formula  symmetry  system  theory  remark  result  expt.
AuBr  P42/ncm  sheet, 2 layers  DFT-LDA  -  conduction-band effective mass 0.92 m_e  -
orthorhombic V2O5 (010)  Pmmn  17.5 Å thick film  hybrid DFT (HSE06)  -  electron affinity 5.23 eV  V2O5 (Pmmn): electron affinity = 6.46 eV
SbGa2P2As (100)  Imm2  5.9 Å thick film  DFT (PBE)  -  theoretical energy gap 0.31 eV  -
AlAs (110)  -  6.0 Å thick film  DFT (PBEsol)  doubtful: it includes the strain energy of another functional's geometry  surface energy per unit area 0.86 J/m2  -